Calculated properties

Q: What does r²SCAN+rVV10 give for a Li₂ZnSnS₄(011) slab (space group Pc, No. 7)?
A: The specific surface energy is 0.5 J m⁻².

Task: estimate the r²SCAN result for a Cu₃VTe₂Se₂(001) slab (space group Cmm2, No. 35).
Answer: specific surface energy 0.5 J m⁻²

Task: estimate the r²SCAN result for the (100) surface of Hg8Bi (space group I4/mmm).
Answer: specific surface energy 0.1 J m⁻²

Q: What does r²SCAN give for the (11-22) surface plane of BaTa₂O₆ (barium metatantalate) (space group P-31m, No. 162)?
A: The specific surface energy is 0.7 J m⁻².

Task: estimate the r²SCAN result for a Ca₂Ge₃O₈(22-1) slab (space group C2/m, No. 12).
Answer: specific surface energy 0.9 J m⁻²

Q: What does r²SCAN+rVV10 give for a Cd₅OS₄(210) slab (space group I-4, No. 82)?
A: The specific surface energy is 0.6 J m⁻².

Q: What does r²SCAN+rVV10 give for a half-Heusler LiBeSb(110) slab?
A: The specific surface energy is 0.9 J m⁻².

Task: estimate the r²SCAN+rVV10 result for a PtGeSe(010) slab (space group Pca2₁, No. 29).
Answer: specific surface energy 0.9 J m⁻²

Q: What does r²SCAN give for the (100) surface of Sr2AlSbO6 (space group Fm-3m)?
A: The specific surface energy is 1.4 J m⁻².

Q: What does r²SCAN+rVV10 give for a CuNbO₃(110) slab (space group C2/m, No. 12)?
A: The specific surface energy is 0.7 J m⁻².

Q: What does r²SCAN+rVV10 give for a CsTaN₂(301) slab (space group I-42d, No. 122)?
A: The specific surface energy is 1.8 J m⁻².

Q: What does PBEsol give for the (131) surface of Hf2CuSi4 (space group Cmcm)?
A: The specific surface energy is 2.0 J m⁻².

Task: estimate the r²SCAN result for an Y₂Rh₂In(211) slab (space group P4/mbm, No. 127).
Answer: specific surface energy 1.2 J m⁻²

Q: What does r²SCAN give for an AlB2-type tantalum diboride(10-11) slab (space group P6/mmm, No. 191)?
A: The specific surface energy is 1.5 J m⁻².

Q: What does r²SCAN give for a Rh₂ZrGa(100) slab (space group I4/mmm, No. 139)?
A: The specific surface energy is 2.0 J m⁻².

Q: What does r²SCAN give for a Ti₄TaAl₃(210) slab (space group I4/mcm, No. 140)?
A: The specific surface energy is 2.0 J m⁻².

Q: What does r²SCAN+rVV10 give for a TaMoN(001) slab (space group P4/nmm, No. 129)?
A: The specific surface energy is 1.8 J m⁻².

Q: What does r²SCAN give for a ZnBe₂Se₃(101) slab (space group Cc, No. 9)?
A: The specific surface energy is 0.5 J m⁻².

Task: estimate the PBEsol result for a Sc₂TiIr₅B₂(201) slab (space group P4/mbm, No. 127).
Answer: specific surface energy 2.5 J m⁻²

Q: What does r²SCAN give for the (101) surface of Mg3In2Ge3 (space group Pnma)?
A: The specific surface energy is 0.6 J m⁻².

Task: estimate the r²SCAN result for a CoGeTe(011) slab (space group Pbca, No. 61) (spin-unpolarized).
Answer: specific surface energy 1.1 J m⁻²

Task: estimate the r²SCAN+rVV10 result for the (010) surface of I3Br (space group P-1).
Answer: specific surface energy 0.1 J m⁻²

Q: What does r²SCAN give for a SrCuBi(10-12) slab (space group P6₃/mmc, No. 194)?
A: The specific surface energy is 0.7 J m⁻².

Task: estimate the r²SCAN+rVV10 result for a half-Heusler NbRhSn(331) slab (remark: may be polar).
Answer: specific surface energy 2.4 J m⁻²